Calculated properties

With r2SCAN, we obtain for MgNi<sub>26</sub>Pd<sub>2</sub>In<sub>8</sub>Ga<sub>3</sub>N<sub>8</sub>(001) surface (space group Pm) (ISPIN = 1) a surface energy of 0.9 J m⁻².
With r2SCAN, we obtain for Mg<sub>3</sub>ScN<sub>3</sub> (space group R-3) a calculated energy gap of 2.7 eV.